Calculations on Ag_Al (site 2 of 3) in Al6Mn [Cmcm, No. 63] (1 in 24) with v2-sregTM yield a N(E) within ~0.4 eV of EF of 0.397 states/eV per atom.
With MACE-MPA-0 (machine-learned potential), we obtain for Y substituting for Ir (site 2 of 2) in FeIr3 [P4/mmm] (1 in 24) a substitution energy of 0.53 eV.
Calculations on Sn_W in tungsten (1 in 54) with r2SCAN+SOC (remark: doubtful) yield a substitution energy of 1.55 eV.
Calculations on the (100) surface of AgLaNiSi2 [P4/nmm, No. 129] (8.3 Å film) with HSE yield a computed band gap of 0.00 eV.
Calculations on the (010) surface of TaSiC2 [Cm] (8.1 Å film) with HSEsol yield a WF of 3.97 eV.
With OFR2, we obtain for the (001) surface of AgZn4 [Immm, No. 71] (13.6 Å film) a WF of 4.08 eV.
Calculations on S_P (next to 3 Mo and 3 W) in MoP4TaW2 [P3m1, No. 156] (1 in 16) with r²SCAN yield a cell length a of 3.253 Å, a unit-cell edge length c of 12.88 Å, an avg. dopant–NN distance (6 neighbors) of 2.458 Å and a lattice volume change on a per-atom basis of -0.020 %.
Calculations on CoFe2Ni2Pd [C2/m, No. 12] with MACE-MPA-0 (machine-learned potential) yield an E_form of 0.02 eV/atom.
With r²SCAN, we obtain for Ir_Pt (site 1 of 4) in AgPt9V2 [P4/mmm, No. 123] (1 in 18) a substitution energy of 0.85 eV.
With r²SCAN, we obtain for a neutral Li interstitial in Ge4Si3 [Cm] (42-atom cell) a largest displacement of a host atom of 0.093 Å.
With r2SCAN+rVV10, we obtain for v_Cr^{×} in CrGaMgS4 [Imma, No. 74] (28-atom cell) (remark: doubtful: the run may have ended in a false, metastable or unconverged electronic or spin state) a total magnetic moment per cell of 10 Bohr magnetons and a largest atomic spin magnetic moment of 2.855 Bohr magnetons.
With r²SCAN, we obtain for Cd_In in InN6Sc3Y2 [P4mm, No. 99] (1 in 4) a cell length a of 3.302 Å, a unit-cell edge length c of 14.11 Å, an avg. dopant–NN distance (6 neighbors) of 2.443 Å and a lattice volume change on a per-atom basis of 0.259 %.
With HSE06+D3(BJ), we obtain for a neutral Se vacancy (next to 2 Hf and 1 Ta) in TiHfTaSe6 [P1] (36-atom cell) a N(E) within ~0.4 eV of EF of 0.301 states/eV per atom.
Calculations on W_Cr^{×} (next to 8 Cr) in Cr3W [Fm-3m, No. 225] (32-atom cell) with r²SCAN (remark: doubtful: the cells may be in different spin or electronic states, so their differences needn't come from the stated change) yield a N(E) within ~0.4 eV of EF of 0.315 states/eV per atom and a total magnetic moment per cell of 0.571 Bohr magnetons.
With r²SCAN, we obtain for v_C^{×} in C2CrO6Tl [R-3, No. 148] (30-atom cell, from the pure elements) (remark: doubtful) an E_form of 5.72 eV.
Calculations on Pt_Rh (next to 10 Ir and 2 Rh) in Ir5Rh3 [Cmmm, No. 65] (1 in 12) with HSE (remark: doubtful: it includes the strain energy of another functional's geometry) yield a substitution energy of 0.34 eV.